DFT results

RhVO$_{4}$ (rhodium orthovanadate) (space group #4) by r²SCAN => formation energy -1.9 eV per atom
K$_{2}$TiBr$_{6}$ (potassium hexabromotitanate(IV)) (space group #225) by PBE => formation energy -1.5 eV per atom; vs measured: K2TiBr6 (phase not stated): formation enthalpy = -1.719 eV/atom
ScIr$_{6}$Ga (space group #225) by PBE => formation energy -0.3 eV per atom
GaAl$_{3}$As$_{4}$ (space group #115) by r²SCAN+rVV10 => formation energy -0.6 eV per atom
NbVCo$_{2}$Sn$_{2}$ (space group #194) by r²SCAN => formation energy -0.1 eV per atom
CsBiHf2O6 (space group R3m) by r²SCAN+rVV10 => formation energy -2.8 eV per atom
CsCu2I3 (space group Cmcm) by r²SCAN => formation energy -0.7 eV per atom
WSeS (tungsten sulfide selenide) (space group #62) by r²SCAN+rVV10 => formation energy -0.8 eV per atom